Computed values

crystal, space group, case, theory, density of states within about 0.4 eV of the Fermi level [states/eV per atom], energy relative to the unstrained cell [meV/atom], "mean in-plane stress, positive in tension [GPa]"
CuSn2Sb3, Cm, +1% biaxial strain in the (001) plane, PBEsol, 0.234, 1.706, 0.905